Simulation summary

Within r2SCAN, Ta6NiAu in Pm-3 is found to have a reflectance at 450 nm of 65 %, a reflectance at 550 nm of 66 %, a reflectance at 633 nm of 62 % and a reflectance at 650 nm of 62 %.

Na3BaYb2BiSb2 in Amm2 was studied in r2SCAN+rVV10, where its reflectance at 450 nm equals 45 %, its reflectance at 550 nm equals 39 %, its reflectance at 633 nm equals 36 % and its reflectance at 650 nm equals 35 %.

Within r2SCAN, Ti2IrPd in P4/mmm is found to have a reflectance at 450 nm of 49 %, a reflectance at 550 nm of 52 %, a reflectance at 633 nm of 59 % and a reflectance at 650 nm of 59 %.

Ba3SnBr2 in #71 was studied in r2SCAN+rVV10, where its reflectance at 450 nm equals 27 %, its reflectance at 550 nm equals 27 %, its reflectance at 633 nm equals 25 % and its reflectance at 650 nm equals 25 %.